DFT results

Within r²SCAN, Sc3Os (space group Pm-3n, #223) is found to have an E_form of 0.0 eV per atom.

Within r²SCAN, RbAl(SeO4)2 (space group P-1, #2) is found to have an E_form of -1.4 eV per atom.

KTi2VO6 (space group C2/m, #12) was studied in r2SCAN+rVV10, where its E_form equals -3.0 eV per atom.

Within r²SCAN, antimony sulfide (space group Pnn2, #34) is found to have an E_form of -0.3 eV per atom. Experiment gives Sb2S3 (amorphous) a formation enthalpy of -151 kJ/mol (298 K, orange form).